## C<sub>2</sub>SiW [P3m1], C-site N (next to 4 Si), 1 of 16 replaced
LAK results
remark: doubtful: it includes the strain energy of another functional's geometry
substitution energy: -1.21 eV

## In2AlAsSb2 [P3m1], Cd substituting for Al, 1 in 4
LDA results
remark: doubtful: it includes the strain energy of another functional's geometry
substitution energy: 0.49 eV

## Ga<sub>3</sub>Mg [P6<sub>3</sub>/mmc], Mg-site Pb, 1 of 6 replaced
AM05 results
remark: doubtful: it includes the strain energy of another functional's geometry
substitution energy: 1.12 eV

## tetragonal diiron boride, Fe-site Mn, 1 of 16 replaced
PET-OMat-S (machine-learned potential) results
substitution energy: -0.01 eV

## WMoSe4 [P-6m2], P substituting for Se (next to 3 Mo), under -1.6% of biaxial strain in the (0001) plane, 1 in 16
LDA results
remark: doubtful: it includes the strain energy of another functional's geometry
substitution energy: 1.16 eV

## AlAs<sub>6</sub>Ga<sub>3</sub>In<sub>2</sub> [Pm], Ga-site Ge (site 1 of 3), 1 of 6 replaced
LDA results
remark: doubtful: it includes the strain energy of another functional's geometry
substitution energy: 1.13 eV

## Ta3Mo2C5 [C2/m], Nb substituting for Ta (site 1 of 2), 1 in 9
LDA results
remark: doubtful: it includes the strain energy of another functional's geometry
substitution energy: 0.10 eV

## CNTiZr [R3m], Zr-site Hf, 1 of 7 replaced
WC results
remark: doubtful: it includes the strain energy of another functional's geometry
substitution energy: -0.16 eV

## Al<sub>4</sub>N<sub>3</sub>P [Pm], N-site Si (site 1 of 3), +1.5% biaxial strain in the (001) plane (indexed on the ordered cell), 1 in 12
RPBE results
remark: doubtful: it includes the strain energy of another functional's geometry
substitution energy: 4.38 eV

## anatase-type ZrO2 [I41/amd], Nb substituting for Zr, 1 in 10
PBE results
remark: doubtful: it includes the strain energy of another functional's geometry
substitution energy: 3.74 eV

## GeSi [P3m1], Ge-site As (site 5 of 6), 1 of 18 replaced
PBE results
remark: doubtful: it includes the strain energy of another functional's geometry
substitution energy: 0.57 eV

## CCeMo<sub>2</sub>Si<sub>2</sub> [Cmmm], Ce-site La, +1% biaxial strain in the (110) plane (indexed on the ordered cell), 1 in 4
PBEsol results
substitution energy: 0.00 eV

## Mo<sub>3</sub>N<sub>4</sub>Ti [P-6m2], Mo-site Sb (site 2 of 2), 1 of 12 replaced
MACE-MPA-0 (machine-learned potential) results
substitution energy: 4.68 eV

## Na2Ti2Sb2O [I4/mmm], Mg substituting for Na, 1 in 10
SevenNet-0 (machine-learned potential) results
remark: doubtful: it relaxed to a cell whose proportions differ from the given one's by over 8%
substitution energy: 0.31 eV

## Li2F [P-3m1], C substituting for F, 1 in 9
PBE results
substitution energy: 8.00 eV

## LiFeP [P4/nmm], Mo substituting for Fe, 1 in 8
vdW-DF results
remark: doubtful: it includes the strain energy of another functional's geometry
substitution energy: 0.78 eV

## chalcopyrite zinc tin phosphide [I-42d], Sn-site Bi, 1 of 8 replaced
PET-OMat-S+D3(BJ) (machine-learned potential) results
substitution energy: 1.50 eV

## Hf3ZrO8 [Pmm2], Bi substituting for Hf (site 1 of 2), 1 in 6
PBE results
remark: doubtful: it includes the strain energy of another functional's geometry
substitution energy: 8.32 eV

## BiO<sub>3</sub>Ru [R3c], Bi-site Mg, 1 of 6 replaced
PBE results
substitution energy: -2.87 eV

## FeSi-type cobalt monosilicide, Co-site Ni, 1 of 16 replaced
MACE-MPA-0 (machine-learned potential) results
substitution energy: 0.23 eV

## AsGa<sub>2</sub>P [Pm], As-site Si (site 1 of 3), 1 of 6 replaced
PET-MAD-S 1.6+D3(BJ) (machine-learned potential) results
substitution energy: 1.33 eV

## GeO<sub>6</sub>Si<sub>2</sub> [C2], Ge-site Ag, 1 of 4 replaced
r²SCAN results
substitution energy: 9.12 eV

## 15R-silicon carbide, C-site N (site 4 of 5), 1 of 20 replaced
PBE+D3(BJ) results
remark: doubtful: it includes the strain energy of another functional's geometry
substitution energy: -0.24 eV

## BaTiO3 [Amm2], P substituting for O (next to 2 Ti), 1 in 18
SevenNet-l3i5+D3(BJ) (machine-learned potential) results
substitution energy: 6.35 eV